Computed values

N on O's site in La2ZnPdO6 (P21/c) (site 4e at 0.26 0.71 0.04) was studied in r2SCAN with HSE06 band edges, where its number of unpaired electrons per defect of charge +1 equals 2, its number of unpaired electrons per defect of charge 0 equals 1 and its number of unpaired electrons per defect of charge -1 equals 0.00.
Within HSE06, the (1 1 0) surface of moganite (silicon(IV) oxide) (C2/c) (terminated by Si over O, from the bulk band edges) is found to have an E_vac − E_CBM of 1.35 eV. In experiments on SiO2 (amorphous), the electron affinity is 0.9 eV (298 K).
The (001) surface of Ba2LaBiO6 (C2/m) (ending in half a plane of La over O, from the bulk band edges) was studied in HSE06, where its E_vac − E_CBM equals 0.60 eV.
Within r2SCAN with HSE06 band edges, Zr on La's site in BaLa2Sc2O7 (P42/mnm) is found to have a number of unpaired electrons per defect of charge +1 of 0.00, a number of unpaired electrons per defect of charge 0 of 1 and a number of unpaired electrons per defect of charge -1 of 0.00.